## rhombohedral MgTiF₆ (magnesium hexafluorotitanate) (R-3)
DFT-r2SCAN results
bulk modulus: 17 GPa

## rhombohedral Sr₆P₃N (R-3)
DFT-r2SCAN results
bulk modulus: 36 GPa

## trigonal BaCa₂N₂ (P-3m1)
r2SCAN+rVV10 results
bulk modulus: 69 GPa

## monoclinic Nb₂S (C2/m)
DFT-r2SCAN results
bulk modulus: 139 GPa

## rhombohedral Ba₂MgC₆O₆N₆ (R-3)
DFT-r2SCAN results
bulk modulus: 72 GPa

## tetragonal In₃AlP₄ (I-42m)
DFT-r2SCAN results
bulk modulus: 74 GPa

## Cu2CoO4 (Fd-3m)
r2SCAN+U results
bulk modulus: 185 GPa

## Li2Cu5Si4O14 (P-1)
r2SCAN+U+rVV10 results
bulk modulus: 91 GPa